Computed values

| Formula | Space group | System | Method | Remark | Result |
|---|---|---|---|---|---|
| ordered Co2Hf0.5Zr0.5Si2 | #12 | (010) slab, 5.5 Å film | r2SCAN meta-GGA | doubtful: it includes the strain energy of another functional's geometry | surface energy 2.80 J/m2 |
| H4NBr phase IV | - | (110) slab, 11.2 Å film | PET-OMAD-S+D3(BJ) (machine-learned potential) | - | surface energy 0.28 J/m2 |
| HfTaSe4 | - | Cl substituting for Se (next to 1 Hf and 2 Ta) in a sheet, 4.17% Cl | GGA-PBE | - | height between the outermost atoms 3.446 Å; mean distance from the doped site to its 3 nearest neighbours 2.739 Å; change in area per atom 0.086 % |
| ordered ZnS0.5Se0.5 | #115 | neutral Zn-on-S antisite (Zn_{S}), 32-atom cell | GGA-PBE | - | mean outward shift of the defect site's first shell of neighbours 0.121 Å; largest shift of a host atom 0.233 Å |
| Ti5CP4 | #12 | neutral missing P atom (v_{P}) (site 1 of 2), 30-atom cell | optB88-vdW | - | density of states within about 0.4 eV of the Fermi level 0.559 states/eV per atom |
| NiAl4 | R-3m | (10-11) surface, 9.8 Å film | GGA-PBE | - | work function 4.03 eV |
| Al6P5As | #156 | neutral missing Al atom (v_{Al}) (site 5 of 6), 36-atom cell | GGA-PBE | - | largest spin moment on one atom 0.162 μB |
| YRh3B | R-3m | - | GGA-PBEsol | - | density of states within about 0.4 eV of the Fermi level 0.533 states/eV per atom |
| Ag3Ca3As2P | #189 | - | GGA-PBEsol | - | bulk modulus 72 GPa |
| LuAlO3 (LuAP) | #8 | neutral missing Al atom (v_{Al}) (4-fold site), 30-atom cell | GGA-PBE | - | mean outward shift of the defect site's first shell of neighbours 0.291 Å; largest shift of a host atom 0.397 Å |
| CuMg3Cl8 | #10 | - | PBE+D3(BJ) | - | lattice constant a 5.808 Å; lattice constant b 7.144 Å; lattice constant c 6.211 Å; density 2.706 g/cm³; mean distance to the nearest neighbour 2.466 Å; β of the conventional cell 90.36 ° |
| 2H-molybdenum diselenide | - | neutral Mo-on-Se antisite (Mo_{Se}), under +3.6% of biaxial strain in the (0001) plane, 24-atom cell | rev-vdW-DF2 | doubtful | net spin moment of the cell 2.002 μB |
| L10 iron palladium | #123 | (110) slab, 7.6 Å film | BLYP | - | computed band gap 0.00 eV |
| ZrTiPTe2 | #12 | - | PBE+D3(BJ) | - | density of states within about 0.2 eV of the Fermi level 0.454 states/eV per atom |
| InTlCs2F6 | #225 | - | DFT-LDA | - | formation energy -2.68 eV/atom |
| BaAlGe | P-6m2 | Zn substituting for Al, under +2.25% of biaxial strain in the (0001) plane (on the ordered crystal's own axes), 1 in 8 | GGA-PBE | - | substitution energy -0.17 eV |